First-principles data

Q: What does PBEsol give for a (1 1 0)-oriented surface of Ta₅W₃ intermetallic (space group P4/mmm, #123) (11.4-Å-thick slab)?
A: The work function φ is 4.85 eV.

Task: estimate the r2SCAN result for the (0001) surface of Au2AgZn4 (space group R-3m) (6.9 Å film) (remark: doubtful).
Answer: work function φ 4.13 eV

Task: estimate the LDA+SOC result for a (1 1 1)-oriented surface of RhIn₂ intermetallic (space group Fm3̄m, #225) (10.9-Å-thick slab).
Answer: work function φ 4.37 eV

Task: estimate the LDA result for a (1 0 0)-oriented surface of Y₂Pd₂Cu₃ intermetallic (space group C2/m, #12) (8.9-Å-thick slab).
Answer: work function φ 3.18 eV

Task: estimate the PBEsol result for a (112̄0)-oriented surface of NiAg₂Al₅ intermetallic (space group R3m, #160) (7.1-Å-thick slab) (remark: doubtful: the cells may differ in a second way, such as a distortion that only some of them made, so their differences needn't come from the stated change).
Answer: work function φ 4.22 eV

Task: estimate the r2SCAN result for a (001) film of Fe2Pd6Ag (about 8 Å thick (on the ordered crystal's own axes), with Mn for the outermost Fe).
Answer: work function φ 3.98 eV

Task: estimate the PBEsol result for a (0 0 1)-oriented surface of Fe₃Ni₂ intermetallic (space group Pmna, #53) (11.3-Å-thick slab).
Answer: work function φ 4.69 eV

Task: estimate the r2SCAN+SOC result for the (110) surface of Li2PtAl (space group F-43m) (12.7 Å film).
Answer: work function φ 3.90 eV

Task: estimate the SG4 result for a (1 0 1)-oriented surface of Sc₃Rh₂Al intermetallic (space group P4/mmm, #123) (12.3-Å-thick slab).
Answer: work function φ 3.53 eV

Q: What does HISS give for a film with its surfaces parallel to the (001) planes of TaV₅W₆ intermetallic (slab thickness ca. 13 Å, Miller indices {110} in the underlying cubic lattice, Nb substitution at the outermost V positions)?
A: The work function φ is 5.07 eV.

Task: estimate the MS-PBEl result for a film with its surfaces parallel to the (010) planes of Sc₆SiSe₅ (slab thickness ca. 12 Å, Miller indices {110} in the underlying cubic lattice, Al substitution at the outermost Sc positions).
Answer: work function φ 4.46 eV

Task: estimate the r2SCAN result for a (0001)-oriented surface of La₃Co₃Bi intermetallic (space group P6₃/m, #176) (10.6-Å-thick slab).
Answer: work function φ 2.77 eV

Q: What does HSE06 give for the (110) surface of ScCo (space group Pm-3m) (6.5 Å film) (remark: doubtful)?
A: The work function φ is 3.88 eV.

Q: What does r2SCAN give for an isolated sheet of Hf₂V₂S₄Te₃Se (remark: doubtful)?
A: The work function φ is 5.41 eV.

Task: estimate the PBEsol result for a (1 0 0)-oriented surface of V₂Sn intermetallic (space group I4/mmm, #139) (8.1-Å-thick slab).
Answer: work function φ 3.86 eV

Q: What does HSE06 give for a (0 0 1)-oriented surface of Ca₂Pd₆Ga intermetallic (space group C2/m, #12) (11.7-Å-thick slab)?
A: The work function φ is 4.85 eV.

Task: estimate the HSE06 result for substitutional Ir on the Pt site in a sheet of PtSe₄ (platinum selenide) (on 1 of 4 sublattice sites).
Answer: work function φ 5.43 eV

Q: What does r2SCAN give for the (001) surface of HfZrCu3 (space group Cmcm) (8.4 Å film)?
A: The work function φ is 4.03 eV.

Task: estimate the PBEsol result for a (0 0 1)-oriented surface of Pt₂GaSi (platinum gallium silicide) (space group P2₁/m, #11) (12.5-Å-thick slab).
Answer: work function φ 4.12 eV

Task: estimate the PBEsol result for a (101̄0)-oriented surface of YZn₂Ga intermetallic (space group P6₃/mmc, #194) (3.7-Å-thick slab).
Answer: work function φ 3.47 eV

Q: What does HSE06 give for a film with its surfaces parallel to the (001) planes of Ir₂In₅ intermetallic (thickness of about 11 Å, with substitution of the outermost In by Ga)?
A: The work function φ is 4.21 eV.

Task: estimate the HSE06 result for a (101̄0)-oriented surface of GdPt₂In intermetallic (space group P6₃/mmc, #194) (11.8-Å-thick slab).
Answer: work function φ 3.67 eV

Task: estimate the r2SCAN result for the (010) surface of Rh2AsBi (space group P21/c) (9.8 Å film).
Answer: work function φ 4.56 eV

Task: estimate the HSE06 result for the (100) surface of Pd3Ni7 (space group C2/m) (12.7 Å film).
Answer: work function φ 4.10 eV